First-principles data

[PET-OMAD-S (machine-learned potential)] monoclinic Zn₂C₂P₃N (Cc, No. 9): bulk modulus B = 30 GPa
[r2SCAN] SrPdSi (P213), (001) surface, 9.7 Å film: electron work function = 3.2 eV
[r2SCAN] tetragonal WRu₃ (I4/mmm, No. 139), (100) facet, 9.5 Å thick film: electron work function = 4.7 eV
[r²SCAN+D3(BJ)] tetragonal HfNbIn (I4mm, No. 107), (110) facet, 12.5 Å thick film: surface energy per unit area = 2.1 J/m²
[PBEsol] orthorhombic NbNiAs (Pnma, No. 62), (100) facet, 9.4 Å thick film: DOS near EF (about ±0.2 eV) = 0.723 states/eV per atom
[PBEsol] cubic VCrIrSi (F-43m, No. 216): bulk modulus B = 277 GPa
[N12] trigonal Ti₂CuAl (P3m1, No. 156), neutral Ti vacancy defect (VTi) (site 4 of 4), supercell size: 32 atoms: DOS near EF (about ±0.4 eV) = 0.949 states/eV per atom
[BLYP] tetragonal PdCu₃ (I4/mmm, No. 139), (100) facet, 5.5 Å thick film: DOS near EF (about ±0.2 eV) = 0.264 states/eV per atom
[PBEsol] CdInSbSe, slab cut parallel to the (11-20) plane, with a thickness of about 9 Å, orientation given in the ordered crystal's own axes: CBM depth below vacuum = 4.0 eV
[HISS] monoclinic Zr₂Ti₃Ge₄ (P2₁/c, No. 14): theoretical bandgap = 0.0 eV
[PBEsol+DMFT] HfFe2Al (P4/mmm), neutral Hf-on-Al antisite, 32-atom cell: highest long-lived on-site d-electron moment in the paramagnetic (PM) phase = 0.454 Bohr magnetons, largest instantaneous d-shell moment m_inst = 1.710 Bohr magnetons
[HSE06] triclinic Au₅GaSn₄ (P1, No. 1), neutral Sn on the Au site (SnAu) (site 5 of 5), supercell size: 30 atoms: DOS near EF (about ±0.4 eV) = 0.337 states/eV per atom